Calculated properties

Q: What does rev-vdW-DF2 give for N2H4 on F/Ir(111) at an F precoverage of 11.6 atoms/nm² (simulation cell of 1.03 nm² in the surface plane) (remark: this method missed its lab check on clean surfaces)?
A: The adsorbate binding energy (negative = attractive) is -4.21 eV and the shift in adsorption energy vs. the clean surface (positive if weaker) is -2.48 eV.

Task: estimate the rev-vdW-DF2//r²SCAN+rVV10 result for an inhibitor layer of hexafluoroacetylacetone (enol) (bound by Hhfac + OH* → C5HO2F6* + H2O) on a-Al2O3 slab with 7.2 surface OH per nm² (lateral cell area: 1.11 nm²) (remark: r2SCAN+rVV10 missed its lab check on layers' densities and losses; one patch of a glass that a learned potential made; the slab has a lower form).
Answer: ΔE per molecule added, θ = 0 → 0.9 nm⁻² -0.71 eV, ΔE per molecule added, θ = 0.9 → 1.8 nm⁻² -0.90 eV, ΔE per molecule added, θ = 1.8 → 2.7 nm⁻² 0.32 eV and ΔE per molecule added, θ = 2.7 → 3.6 nm⁻² 1.85 eV

Task: estimate the ωB97M-V without VV10//ωB97X-D3(BJ) result for gaseous SiF4(PMe3) (name: tetrafluoro(trimethylphosphine)silicon) (remark: not checked against measurements).
Answer: α_iso (static, electronic) 12.9 Å^3

Task: estimate the r²SCAN-D4//ωB97X-D3(BJ) result for the gas-phase dissociative ionization e⁻ + CH2FCF2 → C2HF3 + H⁺ + 2 e⁻ (parent molecule: 1,1,2-trifluoroethyl radical) (remark: not checked against measurements).
Answer: thermochemical threshold E_th(0 K) 15.58 eV

Task: estimate the r²SCAN on r²SCAN+rVV10 geometries result for intact adsorbed aniline on OH-terminated α-cristobalite SiO2(101) bearing 4.9 single Si–OH groups per square nanometer (adsorbed at an areal density of 0.61/nm²).
Answer: change in vacuum level on adsorption (after minus before) -0.42 eV

Task: estimate the r²SCAN+rVV10 on rescaled rev-vdW-DF2 geometries result for substitutional Ge at a site 0.7 Å below the Ru(10-10) surface (structural relaxation displaces germanium from the site) (remark: the same calculation in rev-vdW-DF2 missed its lab check on pure metals).
Answer: reaction energy ΔE for host + Ge(s) → Ge-substituted host + Ru(s) -1.35 eV and segregation energy relative to the equivalent site 4.6 Å below the surface (negative if this site is favored) -1.60 eV

Q: What does ωB97M-V//ωB97X-D3(BJ) give for the gas-phase dissociative ionization e⁻ + P(iPr)Cl2 → PCl2 + iPr⁺ + 2 e⁻ (remark: not checked against measurements)?
A: The thermochemical threshold E_th(0 K) is 10.08 eV.

Q: What does LAK on r²SCAN geometries give for an In atom (bonded to 6 O; 2.76 Å from the defect) at an O vacancy holding two H (charge +2; as one H on metal and a hydroxyl; the missing O was bonded to 2 In and 2 Zn; nearest metals In at 2.2 Å, In at 2.6 Å, Zn at 2.7 Å, Zn at 3.0 Å and In at 3.8 Å) in a-InGaZnO (In:Ga:Zn = 2:1:2) (remark: such values missed their lab check, which had only other elements; a learned potential made the glass; the structure isn't a minimum in HSE06)?
A: The ¹¹⁵In nuclear quadrupole coupling constant (C_Q) is 312 MHz.

Q: What does PBE0-D3(BJ)//ωB97X-D3(BJ) give for the gas-phase dissociative ionization e⁻ + InMe(OMe)2 → In(OMe)2 + CH3⁺ + 2 e⁻ (remark: not checked against measurements)?
A: The thermochemical threshold E_th(0 K) is 12.47 eV.

Task: estimate the scalar-relativistic r²SCAN result for an isolated neutral Au–Tl atom pair (lowest state found, head-on (180° c.m. scattering), c.m. energies) (remark: not checked against measurements).
Answer: distance of closest approach r_0 at E = 300 eV 1.060 Å, distance of closest approach r_0 at E = 1000 eV 0.803 Å and distance of closest approach r_0 at E = 3000 eV 0.602 Å

Q: What does HSEsol give for the N-N pair (N_O–N_O) in ZnO (ground-state structure at each charge state q) (remark: not checked against measurements)?
A: The trap level E_t − E_v (2+/−) is 1.74 eV, the ∂(ε(+2/-1) − E_VBM)/∂P is -25 meV/GPa and the pressure dependence of the (+2/-1) level depth below E_C, d(E_C − E_T)/dP is 39 meV/GPa.

Q: What does HSE06 on r²SCAN geometries give for an O atom (bonded to 1 In and 2 Ga; 2.86 Å from the defect) at interstitial H (charge -1; as H on metal; nearest metals Ga at 1.7 Å, Zn at 1.8 Å, Ga at 2.9 Å, Zn at 2.9 Å and Ga at 3.2 Å) in amorphous-phase InGaZnO4 (remark: such values missed their lab check; a learned potential made the glass; usually not the lowest form at this charge)?
A: The nuclear quadrupole coupling constant C_Q of ¹⁷O is 5.23 MHz.

Task: estimate the ωB97X-D3(BJ) result for gaseous CoF2(NH2) (name: amidodifluorocobalt).
Answer: net atomic charge of cobalt in the Hirshfeld scheme 0.55 e, charge on each fluorine atom by Hirshfeld partitioning -0.29 e, Hirshfeld fragment charge of the amide (NH2) ligand 0.04 e, Hirshfeld spin population on the Co atom 2.96, Hirshfeld spin on each F 0.24 and spin population of the amido fragment from Hirshfeld analysis 0.57

Task: estimate the scalar-relativistic r²SCAN result for an isolated neutral S–Fe atom pair (lowest state found, head-on (180° c.m. scattering), c.m. energies) (remark: not checked against measurements).
Answer: distance of closest approach r_0 at E = 1 eV 1.523 Å, distance of closest approach r_0 at E = 3 eV 1.464 Å, distance of closest approach r_0 at E = 10 eV 1.327 Å, distance of closest approach r_0 at E = 30 eV 1.129 Å, distance of closest approach r_0 at E = 100 eV 0.883 Å and distance of closest approach r_0 at E = 300 eV 0.686 Å

Task: estimate the PBE0-D3(BJ)//ωB97X-D3(BJ) result for the gas-phase formation of Nb(SiH3)Br4 and SiH3Br from NbBr5 and Si2H6 by silylation (remark: not checked against measurements).
Answer: ΔH_r(T = 298 K) 6.8 kJ/mol

Q: What does PBEsol on rescaled r²SCAN geometries give for a free-standing 1.1 nm thick (100) film of CoSi in P213 (20 atomic layers, both faces Co/Si-terminated and cut 1.32 Å above the next Co/Si layer, 300 K, current along the more conductive in-plane <100> axis) (remark: not checked against measurements; functionals differ widely on its moments)?
A: The ballistic conductance per unit width at E − E_F = -0.2 eV is 3.65 G₀/nm, the ballistic conductance per unit width at E − E_F = -0.1 eV is 4.53 G₀/nm, the ballistic conductance per unit width at E − E_F = +0.1 eV is 4.22 G₀/nm and the ballistic conductance per unit width at E − E_F = +0.2 eV is 5.69 G₀/nm.

Q: What does r2SCAN give for substitutional Cl on the Cu site at the (111) extrinsic stacking fault in Cu in Fm-3m?
A: The Bader charge of Cl at the site nearest the fault plane is -0.60 e, the nearest-neighbour distance of Cl at the site closest to the fault plane is 2.599 Å, the Q_Bader(Cl), far from the fault is -0.60 e, the Cl nearest-neighbour distance far from the fault plane is 2.6 Å and the V_rel (far from the fault) is 8.6 Å^3.

Task: estimate the scalar-relativistic r²SCAN result for an isolated neutral Ti–Ni atom pair (lowest unrestricted SCF solution located).
Answer: twice the total spin projection (2S_z) at 0.2 Å 4, twice the total spin projection (2S_z) at 0.4 Å 0.00, twice the total spin projection (2S_z) at 0.45 Å 2, twice the total spin projection (2S_z) at 0.5 Å 2, twice the total spin projection (2S_z) at 0.6 Å 2 and twice the total spin projection (2S_z) at 0.7 Å 2

Q: What does r2SCAN give for an In-vacancy complex (Va_Si–In_Si) in Si (total magnetic moment 0 μB for q = +1 and 1 μB for q = 0) (remark: it has rearranged away from the named sites; such values missed their lab check)?
A: The FWHM at 0 K of the luminescence from electron capture by a centre of charge +1 is 0.06 eV and the emission FWHM at 0 K for hole capture in charge state 0 is 0.06 eV.

Task: estimate the ωB97M-V//ωB97X-D3(BJ) result for gaseous Rh(MeCp)(C4H6) (name: (butadiene)(methylcyclopentadienyl)rhodium) (remark: the ion is at best metastable).
Answer: weight of Rh-centered 4d orbitals in the rearranged anion's excess-electron orbital 55 %, weight of C-centered 2p orbitals in the rearranged anion's excess-electron orbital 34 %, weight of Rh-centered 5s orbitals in the rearranged anion's excess-electron orbital 6 % and √⟨r²⟩ for the orbital holding the added electron in the rearranged anion 1.8 Å

Task: estimate the HSE06 result for Ta in an interstitial position in AlN (ground-state configuration along the migration path) (remark: not checked against measurements).
Answer: relaxation volume at charge +2, Fermi level at the top of the valence band 20.3 Å^3 and relaxation volume (charge state +2, electron reservoir at the CBM) 34.3 Å^3

Task: estimate the HSE06 on r²SCAN+rVV10 geometries result for the (010) 180° domain wall in orthorhombic Pca21 Hf0.875Zr0.125O2 (tetragonal distortion pattern preserved across the wall, polar layers aligned, single random configuration of 216 sites) (remark: not checked against measurements).
Answer: γ_DW 350 mJ/m² and mean barrier for the wall to move one step, held flat (with oxygen staying in its cation tetrahedron) 68 mJ/m²

Q: What does r²SCAN+rVV10 give for (1,3-cyclohexadiene)(p-cymene)ruthenium adsorbed on bare C54-TiSi2(001) (1.57 nm² cell) (remark: the adsorbed molecule has a nearly broken bond; the slab has a lower form)?
A: The change in the surface-normal dipole moment per cell on adsorption, positive if its positive end is on the vacuum side is 0.50 e Å, the work function change upon adsorption is -0.61 eV, the zero-point energy correction to the adsorption energy is -0.07 eV and the harmonic-limit adsorption entropy at 250 °C, 1 bar is -226 J/(mol K).

Task: estimate the RPBE ΔSCF on r²SCAN+rVV10 geometries result for a surface N atom (bonded to H and 3 Ti; level with the surface's top heavy atom; one of 12 alike) of NH-terminated TiN(111) (1 ML of NH on the sites of the next N layer) (remark: its lab check passed, but had no case like this; an idealized termination).
Answer: N 1s core-level binding energy relative to E_F (calibrated against one experimental peak) 396.50 eV and XPS chemical shift of N 1s from the substrate component -0.72 eV

Q: What does DD-PBE0 on HSE06 geometries give for interstitial Ti in 4H-SiC in P63mc (4H polytype, charge +1, spin 3/2, about C3v symmetry, nucleus: C with 4 Si at 1.88 to 1.89 Å, 5.0 Å from the atom with the most spin, mean of 3 alike)?
A: The isotropic ¹³C hyperfine coupling constant is 4.94 MHz, the anisotropic ¹³C HFC A_aniso (A∥ = A_iso + 2A_aniso) is 0.28 MHz and the Voronoi atomic spin population ρ is 0.009 electrons.

Q: What does rev-vdW-DF2 on r²SCAN+rVV10 geometries give for one antimony atom on an unsupported, defect-free hexagonal bilayer of SiO2 (remark: not checked against measurements; the top is a crossing of two electronic states; assumes that the spin changes freely)?
A: The barrier to cross the sheet from its landing position is 2.58 eV.

Q: What does r²SCAN+rVV10//rev-vdW-DF2 give for WO(N(CH3)2)/W(110) (remark: the same calculation in rev-vdW-DF2 missed its lab check)?
A: The ΔE_f (vs. W(s), CH4(g), NH3(g), H2O(g), H2(g)) is -0.25 eV.

Task: estimate the r²SCAN-D4//ωB97X-D3(BJ) result for the gas-phase dissociative ionization e⁻ + TaOCl3 → TaOCl2⁺ + Cl + 2 e⁻ (remark: not checked against measurements).
Answer: thermochemical threshold E_th(0 K) 13.57 eV

Q: What does B2GP-PLYP-D3(BJ)//ωB97X-D3(BJ) give for dissociative ionization of gaseous RuH2(PF3)2 by electron impact to give RuH2(PF3) + PF3⁺ + 2 e⁻ (remark: not checked against measurements)?
A: The thermochemical threshold E_th(0 K) is 13.02 eV.

Q: What does optB88-vdW//rev-vdW-DF2 give for CH2CCCHCHC(ads) → CHCCCHCHC(ads) + H(ads) on IrAl(110) with mixed Al/Ir termination (remark: not checked against measurements)?
A: The reaction energy at infinite separation of the adsorbed species is 0.30 eV.

Q: What does r2SCAN give for wurtzite-structure GaN with 16.7% of its cation sites occupied by La ((0001) growth plane, +3% biaxial strain, disorder represented by a single quasi-random Ga40La8N48 supercell) (remark: not checked against measurements)?
A: The thickness coupling coefficient kt² is 4.1 %.

Q: What does LAK on r²SCAN geometries give for an In atom (bonded to 6 O; 3.06 Å from the defect) at interstitial H (charge +1; as a hydroxyl; nearest metals In at 2.6 Å, In at 2.6 Å, In at 2.7 Å, Ga at 2.8 Å and Ga at 2.9 Å) in a-InGaZnO (In:Ga:Zn = 3:1:2) (remark: such values missed their lab check, which had only other elements; a learned potential made the glass)?
A: The ¹¹⁵In nuclear quadrupole coupling constant (C_Q) is -67 MHz.